First-principles data

## AgCuNa4Cs2O4 [Cmmm]
rSCAN results
remark: doubtful: it includes the strain energy of another functional's geometry
enthalpy of mixing ΔH_mix from the I4/mmm end members CsNa2CuO2 and CsNa2AgO2: 3.248 meV/atom